monoclinic La₄Ir₂Rh [C2/m, No. 12] / PBEsol / bulk modulus 64 GPa
hawleyite (cadmium sulfide) / LDA / calculated widest gap near the Fermi level 0.778 eV / calculated gap between filled and empty levels 0.778 eV; vs observed: band gap 2.53 eV (zincblende, 0 K, direct)
tetragonal LaSc₄Ni₅ [P4/mmm, No. 123] / r2SCAN / calculated band gap 0.00 eV
monoclinic Tl₂SnF₂Br₄ [C2/m, No. 12] / r²SCAN+rVV10 / mean distance from Br to its nearest neighbour 2.600 Å
monoclinic CdSnAsSb (010) [Cc, No. 9], 9.0 Å slab / PET-MAD-S 1.6+D3(BJ) (machine-learned potential) / surface energy 0.61 J/m²
monoclinic ZnSb₂ (001) [P2₁/c, No. 14], 12.9 Å slab / LDA / ionization energy 5.01 eV
trigonal Cs₂MgFeH₆ [P3̄m1, No. 164] / HSE06 / formation energy -0.26 eV per atom
MnP-type palladium monosilicide (110) [Pnma, No. 62], 8.7 Å slab / OFR2 / work function 4.54 eV
orthorhombic Li₅NBr₂ (010) [Immm, No. 71], 9.0 Å slab / HISS (remark: doubtful: it includes the strain energy of another functional's geometry) / surface energy 0.41 J/m²
cubic TiV₂Ir [F4̄3m, No. 216] / BEEF-vdW / density of states within about 0.4 eV of the Fermi level 0.865 states/eV per atom
rhombohedral ZnPbF₆ [R3̄, No. 148] / r²SCAN+rVV10 (remark: doubtful: it includes the strain energy of another functional's geometry) / formation energy -2.32 eV per atom
triclinic BiTeSeCl₄ [P1̄, No. 2] / r²SCAN+D3(BJ) (remark: doubtful) / hole mass (harmonic mean over directions) 2.373 m_e
tetragonal Mg₈La (110) [I4/mmm, No. 139], 13.6 Å slab / LDA / work function 3.52 eV
CoNi5S8 [I-4m2], neutral Ni vacancy (4-fold site), 28-atom cell / r²SCAN+rVV10 / density of states within about 0.4 eV of the Fermi level 0.500 states/eV per atom
monoclinic SiSnBi [Cm, No. 8] / SevenNet-l3i5 (machine-learned potential) / shear modulus (Hill average) 9.37 GPa / Young's modulus (Hill average) 25.94 GPa / Poisson's ratio (Hill average) 0.383 / longitudinal speed of sound in a polycrystal 2.547 km/s / transverse speed of sound in a polycrystal 1.108 km/s / elastic Debye temperature 126.1 K
trigonal MnCu₃Al₆ (112̄0) [P3m1, No. 156], 8.2 Å slab / HSE06 / density of states within about 0.2 eV of the Fermi level 0.241 states/eV per atom / largest spin moment on one atom 4.063 μB
hexagonal scandium monotelluride (ScTe) [P6₃/mmc, No. 194], Br(Te) (site 2 of 2), 1 in every 16 substituted / r2SCAN / substitution energy 0.80 eV
orthorhombic Ti₆Cu₄In₅Pb [Amm2, No. 38] / r2SCAN / mean distance from Pb to its 12 nearest neighbours 2.999 Å
rhombohedral KNaHg₂Br₆ (112̄0) [R3̄, No. 148], 10.7 Å slab / LDA (remark: doubtful: it includes the strain energy of another functional's geometry) / surface energy 0.33 J/m²
Ni5InTe [P4/mmm] / r2SCAN / lattice constant a 3.728 Å / lattice constant c 7.035 Å
ScPd5Ag2, (100) film, about 8 Å thick ({110} on the underlying tetragonal axes), with Cu for the outermost Ag / HSE12 / work function 4.55 eV
trigonal Ba₃ScHf₂O₉ [P3̄m1, No. 164], Nb(Hf), 1 in every 4 substituted / r²SCAN+SOC / density of states within about 0.4 eV of the Fermi level 0.481 states/eV per atom
FeCo2Ni2 [R-3m] / r2SCAN / bulk modulus 212 GPa
triclinic GaS₂ [P1̄, No. 2], sheet, 2-layer / MGGAC / electron affinity 3.58 eV